DFT results

mBEEF run on ZnPS3, neutral S vacancy (site 2 of 3) in a sheet, 30-atom cell (remark: doubtful) finished: electron affinity = 3.83 eV
DFT-PBEsol run on Ga3InP2As2 (space group Cm), (010) facet, 4.0 Å thin film finished: electron affinity = 3.72 eV
DFT-HSE06 run on Rb2CuAuCl2Br4 (space group I4/mmm), (100) surface, 7.4 Å film finished: electron affinity = 5.08 eV
DFT-PBEsol run on Hg3Se2Te (space group Cc), (010) facet, 6.7 Å thin film finished: electron affinity = 4.40 eV
DFT-PBEsol run on Ga2NP (space group Cm), (010) surface, 5.3 Å film finished: electron affinity = 4.36 eV
PBEsol+D3 run on InBP2 (space group P3m1), (11-20) facet, 3.6 Å thin film finished: electron affinity = 4.15 eV
DFT-r2SCAN run on HgMgS2 (space group Pmc21), (010) facet, 14.0 Å thin film finished: electron affinity = 4.64 eV
r²SCAN+SOC run on fluorite-type mercuric fluoride, (110) facet, 3.9 Å thin film finished: electron affinity = 5.88 eV
r²SCAN+D3(BJ) run on HgTeSe2 (space group C2/m), two-dimensional crystal, 3-layer stack finished: electron affinity = 4.29 eV
DFT (LDA) run on post-perovskite calcium stannate, (110) facet, 9.0 Å thin film finished: electron affinity = 4.52 eV
DFT-HSE06 run on SnNaF2Br (space group P21/m), (010) facet, 4.0 Å thin film finished: electron affinity = 1.58 eV
r²SCAN+D3(BJ) run on CeH2P2O6 (space group P-3m1), two-dimensional crystal, 3-layer stack finished: electron affinity = 5.32 eV
DFT-HSE06 run on ThNa2F6 (space group P321), (10-10) facet, 10.4 Å thin film finished: electron affinity = 0.89 eV
PBEsol+D3(BJ) run on Ag3KTe2 (space group C2/m), (110) facet, 13.0 Å thin film finished: electron affinity = 3.31 eV
DFT-r2SCAN run on ZnSnO2 (space group Pm), (010) facet, 15.3 Å thin film finished: electron affinity = 3.15 eV
r²SCAN+D3(BJ) run on Cs2SbOF5 (space group I4mm), (100) facet, 12.6 Å thin film finished: electron affinity = 2.43 eV
DFT-HSE06 run on HgSn2Pb2S5 (space group Cm), (010) facet, 8.3 Å thin film finished: electron affinity = 3.04 eV
DFT-PBEsol run on gallium niobate (space group Pnc2), (010) facet, 7.0 Å thin film finished: electron affinity = 5.65 eV
DFT-PBEsol run on AuSbS2 (space group P-1), (100) surface, 10.7 Å film finished: electron affinity = 4.45 eV
DFT-PBEsol run on KClF6 (space group R-3), (11-20) facet, 11.2 Å thin film finished: electron affinity = 5.14 eV
vdW-DF3-opt1 run on HgBeS2 (space group Pmn21), (100) facet, 7.4 Å thin film finished: electron affinity = 4.36 eV
DFT-HSE06 run on BaSiTe3 (space group P-1), (010) facet, 7.7 Å thin film finished: electron affinity = 3.61 eV
PBEsol+D3 run on SrLiAs (space group Pnma), (010) facet, 6.7 Å thin film finished: electron affinity = 1.74 eV
DFT-HSE06 run on Cu2CeLiP2, (11-20) slab, about 8 Å thick, with lanthanum in place of the outermost cerium (remark: doubtful) finished: electron affinity = 3.11 eV